Within LAK ΔSCF on r²SCAN geometries, an In atom (neighbours O at 2.07, 2.16, 2.18, 2.21 and 2.32 Å; H at 1.85 Å; nearest metal Ga at 3.02 Å; 1.85 Å from the defect) at interstitial H (charge -1; as H on metal; nearest metals In at 1.9 Å, Ga at 1.9 Å, Zn at 2.6 Å, Ga at 2.8 Å and Zn at 3.1 Å) in a-In–Ga–Zn–O with cation ratio In:Ga:Zn = 1:4:1 (remark: not checked against measurements; a learned potential made the glass; usually not the lowest form at this charge; includes a lasting rearrangement of the glass; without the cell's charged background, about 0.2 eV higher per unit of positive charge) is found to have an In 3d XPS binding energy shift vs. the mean over In atoms in the defect-free film of 0.10 eV. Within DD-PBE0 on HSE06 geometries, a defect pair of Zr substituting for Al and Mg substituting for Al in AlN (charge +1, spin 1/2, about Cs symmetry, nucleus: Al with 4 N at 1.87 to 1.91 Å, 1.91 Å from the atom with the most spin) (remark: the isotropic part lacks core polarization) is found to have a ²⁷Al isotropic hyperfine coupling constant of -26.1 MHz and a ²⁷Al anisotropic hyperfine constant b (A∥ = a + 2b) of 1.04 MHz. The reaction O-V(NMe2)3* → O-VH(NMe2)2* + MeN=CH2 (β-hydride elimination; following O-H* + V(NMe2)4 → O-V(NMe2)3* + HNMe2; the grafted V is bonded to one O of the surface) on SiO2(101) surface (α-cristobalite) bearing 4.9 OH/nm² as single silanols (1.63 nm² cell) was studied in rev-vdW-DF2//r²SCAN+rVV10 (remark: not checked against measurements; the reference surface isn't in its lowest form), where its barrier height with respect to the start of the path equals 2.15 eV, its energy barrier of the reverse surface reaction, from adsorbed products equals 0.67 eV and its overall energy barrier including desorption (largest rise from any state to a later one) equals 2.29 eV. Within RPBE on r²SCAN geometries, Co diffusion via vacancies in MoSi2 (I4/mmm) (on Mo's site, paired with a vacancy of Mo) (remark: not checked against measurements; an upper bound; a lower path may be missing; activation energies built on it missed their lab check) is found to have an Em in the (001) plane of 5.71 eV, an upper limit on the migration energy for diffusion in all three dimensions of 6.10 eV and a highest saddle-point energy for solute jumps, relative to the most stable solute–vacancy pair of 3.27 eV. CH3NCH2* → CH3NCH* + H* on Al/Ru-terminated RuAl(110) was studied in rev-vdW-DF2 (remark: this method missed its lab check), where its forward barrier Ea,fwd, referenced to the adsorbed reactant equals 0.01 eV and its transition-state energy relative to the gas-phase reactant equals -1.89 eV. Within r²SCAN+rVV10, the removal of one surface atom as Ti(g) on restructured C54 TiSi2(001) with 7.7 S nm⁻² adsorbed on the initially bare surface (1.57 nm² cell) (remark: not checked against measurements; a rebuilt layer, which a real surface needn't reach; an upper bound) is found to have a ΔE_removal at the most favorable site found, with any ligands drawn from the surface of 6.87 eV. Within DD-PBE0 on HSE06 geometries, a defect pair of W substituting for Hf and Si substituting for Hf in ordered Hf0.5Zr0.5O2 (Pc) (polar orthorhombic phase, Hf and Zr in alternate (001) planes, charge +1, spin 1/2, about C1 symmetry, nucleus: W with 7 O at 1.87 to 2.36 Å, part of the defect and with the most spin) is found to have a Voronoi atomic spin population ρ of 0.743 electrons. Within HSE06 ΔSCF on r²SCAN+rVV10 geometries, an N atom (in C2H7NSi; bonded to 2 C and Si; accepting an H bond from O) of the adsorbed product of the step O-H* + O-SiH(NMe2)2* → (O)2SiH(NMe2)* + HNMe2 (earlier: SiH(NMe2)3 binds at O-H and loses NMe2 as HNMe2) on hydroxyl-covered (0001) face of alpha-Al2O3 bearing 15.3 bridged OH groups per square nanometre (coverage 0.73 per nm²) (remark: its lab check passed, but had no case like this; the product may have lower forms) is found to have a N 1s binding energy (referenced to the vacuum level of the adsorbate-free surface, calibrated to one measured line) of 402.49 eV. Within r²SCAN with a full core hole, an O atom (neighbours Ga at 1.92 Å (which has 4 O), Ga at 1.94 Å (4 O), Ga at 2.02 Å (4 O), Zn at 2.05 Å (4 O); 3.96 Å from the defect) at an O vacancy (charge +2; the missing O was bonded to 2 Ga and 1 Zn; nearest metals Ga at 2.0 Å, Ga at 2.1 Å, Zn at 2.5 Å, Ga at 3.3 Å and Ga at 3.4 Å) in amorphous Ga-Zn oxide (Ga:Zn = 1:1) (remark: such values missed their lab check; a learned potential made the glass) is found to have an O K-edge onset energy relative to that of the same atom in the defect-free cell of 0.75 eV and an O K-edge absorption centroid shift relative to the same atom without the defect of 0.01 eV. Within HSE06 hybrid DFT, C on O's site next to Y on Hf's site in monoclinic HfO2 (P21/c) (charge +2, spin 1/2, on the O site with 3 Hf at a mean 2.08 Å, about C1 symmetry, nucleus: O with 4 Hf at 2.12 to 2.28 Å, 2.56 Å from the atom with the most spin) is found to have a ¹⁷O principal hyperfine coupling constant (smallest in magnitude) of -6.44 MHz, a principal component of A(¹⁷O) with the second-largest magnitude of -6.61 MHz, a ¹⁷O A-tensor eigenvalue of largest magnitude of -14.6 MHz and a core-polarization contribution to the ¹⁷O isotropic hyperfine coupling constant of 1.65 MHz. Within rev-vdW-DF2, the band of the symmetric N-H stretch of NH2 bonded to Si (the lower in wavenumber of 2 such; one mode per cell) at the reacting site after the step N-H* + MoO2Cl2 → N-MoO2Cl* + HCl on NH2/H-terminated Si(100)-(2×1) (one of each per dimer, all NH2 on the same side of the dimer row) (1.2 nm² cell) (remark: not checked against measurements; the product may have lower forms) is found to have an integrated IR absorption intensity per cell, polarised along the surface normal of 2.0 km/mol. Within HSE06 hybrid DFT, an adatom of Ni on the S face of free-standing Janus 2H-MoSSe monolayer (remark: a hybrid suits the metal reservoir poorly; not checked against measurements) is found to have a formation energy for charge state q = 0, with μ_Ni from face-centered cubic Ni of 1.42 eV. Within B3LYP-D4/C-PCM, the third transition state in the aqueous oxidation of the Si-Si bond of SiF3-SiH2F (a cluster model of silicon) by HO2⁻ (3 further explicit waters, etchant at 1 mol/L, multistep oxidation; at this point: Si-O forms, Si-Si breaks, O-O breaks and H transfer) is found to have a length of the Si–Si bond to the leaving group of 2.534 Å, an absolute value of the imaginary frequency of 390 cm^-1, a length of the forming Si–O bond of 2.279 Å and an attack angle relative to the bond to the leaving group of 41 deg. Within rev-vdW-DF2, the reaction H2* + Cl* → HCl* + H* on Si-terminated IrSi(011) (axes b < a < c) precovered with 8.9 Cl per nm² (1.57 nm² cell) is found to have a transition-state H–H bond length for the bond being broken of 1.25 Å, a H-Cl bond length in the transition state (forming bond) of 1.49 Å, a magnitude of the TS imaginary frequency with the slab atoms held fixed of 790 cm^-1, a q_Bader(ads) at the TS of -0.11 e and a zero-point energy contribution to the forward activation barrier of -0.10 eV. Within r²SCAN+rVV10 on rescaled r²SCAN geometries, C at an interstitial site in Mo3Al (Pm-3n) (under 1 bar each of CH4 and H2, if no compound forms) (remark: not checked against measurements) is found to have a base-10 logarithm of the solid solubility of carbon at 100 °C in atoms per matrix atom of -40.4, a base-10 logarithm of the solid solubility of carbon at 400 °C in atoms per matrix atom of -19.8 and a base-10 logarithm of the solid solubility of carbon at 800 °C in atoms per matrix atom of -9.9. Within harmonic transition-state theory on rev-vdW-DF2, the reaction Ru(EtCp)2* → Ru(EtCp)* + (EtCp)* on Ru(0001) precovered with 3.8 CO per nm² (1.59 nm² cell) (remark: this method missed its lab check on clean surfaces' barriers; the saddle is mainly another motion than the bond's breaking; may be too fast, as any rise to the separated fragments isn't counted) is found to have a log10 of the forward rate constant in s⁻¹ at 200 °C of -0.3, a log10 of the forward rate constant in s⁻¹ at 300 °C of 1.9 and a log10 of the forward rate constant in s⁻¹ at 400 °C of 3.5. The reaction O-HfCl3* + H2O → O-HfCl2(OH)* + HCl (co-reactant's ligand exchange; following O-H* + HfCl4 → O-HfCl3* + HCl; the grafted Hf is bonded to one O and one OH of the surface) on amorphous InGaZnO4 with 6.9 OH/nm² (1.16 nm² cell) was studied in rev-vdW-DF2//r²SCAN+rVV10 (remark: r2SCAN+rVV10 missed its lab check on barriers; a higher saddle may lie on the way; one patch of a glass that a learned potential made; other bonds change too; the reference surface relaxed to a lower form; the saddle may be that of another motion), where its activation barrier relative to the adsorbed state equals 1.20 eV, its transition-state energy relative to the separated reactants equals 0.12 eV and its overall energy barrier including desorption (largest rise from any state to a later one) equals 1.41 eV. a single lead adatom supported on monolayer PtS2 in the 1T phase was studied in HSE06//r²SCAN+rVV10 (remark: the same calculation in r2SCAN+rVV10 missed its lab check on barriers; the program warned about an electronic state; may depend on the cell and k-mesh; assumes that the spin changes freely along the path), where its surface migration energy by the hopping mechanism, easiest direction equals 0.174 eV. Within RPBE//rev-vdW-DF2, dissociation of adsorbed CHNH into CNH* and H* on Al-terminated Ni2Al3(10-11) is found to have a forward barrier Ea,fwd, referenced to the adsorbed reactant of 2.07 eV. yttrium- and niobium-codoped HfO2, space group Pbcn (No. 60), cation-site fractions 6.25% Y and 6.25% Nb (clamped to the polar phase's (001) plane at -2% biaxial strain, in its own lowest orientation, one quasi-random Hf28Y2Nb2O64 cell) was studied in r²SCAN+rVV10 (remark: not checked against measurements), where its calculated energy band gap (counting any defect levels) equals 4.09 eV. A vacant P site in GaP (net spin 1 μB at charge +2 and 0 μB at charge +1) was studied in DD-r²SCAN (remark: one charge is never the lowest (negative U); such values missed their lab check), where its classical (Franck-Condon) emission energy for radiative electron capture at charge +2 equals 1.66 eV and its vertical optical transition energy for hole ionization at q = +2 equals 0.70 eV. Within PBEsol on r²SCAN geometries, an additional platinum atom in the amorphous Ni60Nb40 matrix (relaxed from the largest voids, mean over sites) (remark: not checked against measurements; a learned potential made the glass) is found to have a solution energy with bulk platinum as the reference state of -0.48 eV and a solution energy at the transition state of the lowest-barrier hop (bulk Pt reference) of 1.05 eV. cleavage of SiHCl3* into SiHCl2* + Cl* on a Mo3Si(110) slab terminated by Si and pre-covered by 3.7 PF3 per nm² (1.35 nm² cell) was studied in RPBE//rev-vdW-DF2 (remark: a lower path, on which other bonds change too, may exist; the reactant is unbound in this method, so this means little), where its forward barrier Ea,fwd, referenced to the adsorbed reactant equals 0.99 eV. Within HSE06 hybrid DFT, a defect pair of Si substituting for Zr and C substituting for O in m-ZrO2 (charge -1, spin 1/2, on the O site with 4 Zr at a mean 2.21 Å, about C1 symmetry, nucleus: Zr with 6 O at 2.03 to 2.35 Å and 1 C at 2.35 Å, 2.35 Å from the atom with the most spin) (remark: this charge is never the stable one; the isotropic part lacks core polarization) is found to have an anisotropic component (A∥ − A_iso)/2 of the ⁹¹Zr hyperfine tensor of -3.52 MHz. Within r2SCAN meta-GGA, cleavage fracture on (111) planes in IrAl (Pm-3m) (cut between atomic planes 0.86 Å apart, with Al outermost on one side and Ir on the other) (remark: not checked against measurements; r2SCAN probably overstates the clean faces' magnetism) is found to have a Griffith work of fracture after relaxation in a 1×1 in-plane cell (both fracture surfaces together) of 5.06 J m⁻², a rigid W_sep (both faces together, unrelaxed) of 5.63 J m⁻², a critical cleavage stress σc for rigid separation of 34.8 GPa, an opening displacement at peak traction of 0.6 Å and a rigid separation energy per cut bond of 0.45 eV. An O atom (bonded to 2 Ga and 2 Zn at 1.88 to 2.20 Å) in a-In–Ga–Zn–O with cation ratio In:Ga:Zn = 2:1:2 (defect-free, quenched sample 7) was studied in r2SCAN meta-GGA (remark: such values missed their lab check; a learned potential made the glass), where its C_Q(¹⁷O) equals -4.20 MHz and its asymmetry parameter of the nuclear quadrupole interaction equals 0.43. Within r²SCAN+rVV10, a W atom (in Cl3W; bonded to 3 Cl, and to 4 Rh of the surface) of the adsorbed product of the step WCl4* → WCl3* + Cl* (earlier: WCl5 dissociates at its bond to Cl) on uncovered (111) face of rhodium (coverage 1.01 per nm²) (remark: the product may have lower forms) is found to have a length of the shortest tungsten–chlorine bond of 2.31 Å, a distance from W to its farthest bonded Cl neighbor of 2.52 Å, a d_min(W_ads–Rh_surf) of 2.29 Å, a longest W–Rh(surf) bond length of 3.01 Å and a vertical position with respect to the top non-H surface atom prior to adsorption of 1.9 Å. Within binary-encounter-Bethe (BEB) theory on G0W0 levels//ωB97X-D3(BJ), gaseous C6H5Br (name: bromobenzene) (remark: not checked against measurements) is found to have an electron energy E_max at peak ionization cross section of 69 eV. An O atom (bonded to 4 In; 3.11 Å from the defect) at an O vacancy holding one H (charge +1; as H on metal; the missing O was bonded to 3 In; nearest metals In at 2.1 Å, In at 2.2 Å, In at 2.9 Å, In at 3.7 Å and In at 3.7 Å) in a-In–Ga–Zn–O with cation ratio In:Ga:Zn = 4:1:1 was studied in r2SCAN meta-GGA (remark: not checked against measurements; a learned potential made the glass; without the cell's charged background, about 0.2 eV higher per unit of positive charge; with the core hole its sign may differ), where its initial-state O 1s core-level binding energy shift relative to the O average in the defect-free film equals -0.37 eV and its initial-state ΔBE(O 1s) vs. the same atom without the defect equals 0.01 eV. Zn on Ga's site next to a vacancy of N in wurtzite GaN (P63mc) (charge +1, spin 1/2, about Cs symmetry, nucleus: Ga with 4 N at 1.93 to 1.98 Å, 3.08 Å from the atom with the most spin, mean of 2 alike) was studied in HSE06 hybrid DFT (remark: this charge is never the stable one; rough, as it's sensitive to the k-mesh; the isotropic part lacks core polarization), where its A_iso(⁶⁹Ga) equals 29.1 MHz and its axial hyperfine coupling constant b of ⁶⁹Ga (with A∥ = a + 2b) equals 1.84 MHz. Within r²SCAN+rVV10, the band of the O-H stretch of hydrogen-bonded OH bonded to Si (the highest in wavenumber of 3 such; 3 modes per cell) at the reacting site after the step O-H* + HfCl4 → O-HfCl3* + HCl on 4H-SiC(0001) slab with one OH adsorbed on every first-layer Si atom (1.0 nm² cell) (remark: an idealized termination; the product may have lower forms) is found to have a harmonic wave number of the lowest-energy mode in the band of 3648 cm^-1, a harmonic vibrational frequency of the band's highest mode of 3696 cm^-1, a harmonic vibrational frequency for an electric field normal to the surface of 3677 cm^-1 and a band position (harmonic, electric vector parallel to the surface) of 3672 cm^-1. a three-Ga-backed As dangling-bond trap near the HfO2-on-GaAs(110) interface (1.3 Å into the GaAs from interface 1, the upper (110) face of GaAs against HfO2, total charge +1, reaction: As-H + H in a bond of the channel → bare As + H2) was studied in r2SCAN meta-GGA (remark: one path at one site in one model; the bonds that change differ from those named; not checked against measurements), where its activation energy of the forward reaction equals 1.68 eV.